Simulation summary

* intermetallic Ag5CuAu2 (space group #25): DFT-r2SCAN atomic volume 16.7 Å³ per atom
* S2 Se8 Sn3 Ta2 (space group #156), neutral selenium vacancy defect (site 3 of 8), 45-atom cell, from the pure elements: r2SCAN+D3(BJ) (remark: doubtful: a reported test of magnetic order or of stability may not show what is said of it) E_form 2.55 eV
* intermetallic VPd12 (space group #204), platinum substitutional on palladium, 8.33% Pt: DFT-PBEsol density of electronic states g(E) within roughly 0.4 eV on either side of the Fermi level 1.207 states/eV per atom
* chromium zirconium tantalum carbide CrZrTaC3 (space group #44), (010)-oriented surface, 6.7 Å film: DFT-HSE06 density of electronic states g(E) within roughly 0.2 eV on either side of the Fermi level 0.184 states/eV per atom, spin polarization around the Fermi energy 26.48 %, maximum site-projected spin moment 2.600 Bohr magnetons